Simulation summary

crystal	symmetry	system	method	remark	result
SnSi4C	Cm, No. 8	-2.25% biaxial strain parallel to (010), zero out-of-plane strain	PBE	-	mean nearest-neighbour distance 2.113 Å; shortest Si nearest-neighbour distance 1.852 Å; maximum distance from Si to its first-shell neighbors 2.533 Å
Cd2Zn2Se3Te	Pmm2	+3.6% shear strain between [001] and [010]	PBE	-	mean nearest-neighbour distance 2.564 Å; shortest Te nearest-neighbour distance 2.656 Å; maximum distance from Te to its first-shell neighbors 2.816 Å
In3PAsSb	P3m1	+4.5% shear strain between [1-100] and [0001]	PBEsol	-	mean nearest-neighbour distance 2.627 Å; shortest In nearest-neighbour distance 2.548 Å; maximum distance from In to its first-shell neighbors 2.825 Å
SnCdTe2	R-3m	+1.12% shear strain between [0001] and [11-20]	PBEsol	-	mean nearest-neighbour distance 3.030 Å; shortest Sn nearest-neighbour distance 3.110 Å; maximum distance from Sn to its first-shell neighbors 3.129 Å
BaLa3P3S	P-6m2, No. 187	in the BaLa3As3S lattice	PBE	-	mean nearest-neighbour distance 2.994 Å; average distance from the P site to the atoms in its nearest-neighbour shell 3.007 Å
ordered Hf0.5Zr0.5O2	P-4m2, No. 115	-1.5% biaxial strain parallel to (001), zero out-of-plane strain	PBE	-	mean nearest-neighbour distance 2.059 Å; shortest O nearest-neighbour distance 2.053 Å; maximum distance from O to its first-shell neighbors 2.064 Å
NbPBr	P-6m2, No. 187	in the NbPCl lattice	PBE+D3(BJ)	-	mean nearest-neighbour distance 2.570 Å; ⟨d⟩ from the Br site to its 3 NNs 2.623 Å
TiO2	Pca2_1, No. 29	in the HfO2 lattice	PBEsol	doubtful	mean nearest-neighbour distance 1.894 Å; ⟨d⟩ from the Ti site to its 7 NNs 2.144 Å
SnSi5	Imm2, No. 44	-3% biaxial strain parallel to (001), zero out-of-plane strain	PBEsol	-	mean nearest-neighbour distance 2.339 Å; shortest Sn nearest-neighbour distance 2.509 Å; maximum distance from Sn to its first-shell neighbors 2.539 Å
Ga2AlBP4	Pm, No. 6	-4.5% biaxial strain parallel to (001), zero out-of-plane strain	PBEsol	-	mean nearest-neighbour distance 2.107 Å; shortest Al nearest-neighbour distance 2.251 Å; maximum distance from Al to its first-shell neighbors 2.292 Å
WMo5N6	P-3m1	+2.25% shear strain between [0001] and [11-20]	PBE	-	mean nearest-neighbour distance 2.156 Å; shortest W nearest-neighbour distance 2.159 Å; maximum distance from W to its first-shell neighbors 2.199 Å
VGaP	P-62m, No. 189	in the TaGaP lattice	PBEsol	-	mean nearest-neighbour distance 2.580 Å; ⟨d⟩ from the V site to its 10 NNs 2.754 Å
Bi2VAsO8	I-4	+1.6% biaxial strain in the (110) plane, other dimensions held	PBE	-	mean nearest-neighbour distance 1.862 Å; shortest V nearest-neighbour distance 1.750 Å; maximum distance from V to its first-shell neighbors 1.751 Å
MnNi3O4	P2/m	+2% biaxial strain in the (001) plane, other dimensions held	PBEsol	-	mean nearest-neighbour distance 2.081 Å; shortest O nearest-neighbour distance 2.081 Å; maximum distance from O to its first-shell neighbors 2.153 Å
ScInNb2O8	P2	+4.5% shear strain between [001] and [010]	PBEsol	-	mean nearest-neighbour distance 1.943 Å; shortest Sc nearest-neighbour distance 2.046 Å; maximum distance from Sc to its first-shell neighbors 2.255 Å
Ag3Cu3Sn2	Pm, No. 6	+1.5% strain along the [010] axis, no transverse cell relaxation	LDA	-	mean nearest-neighbour distance 2.718 Å; shortest Sn nearest-neighbour distance 2.707 Å; maximum distance from Sn to its first-shell neighbors 3.001 Å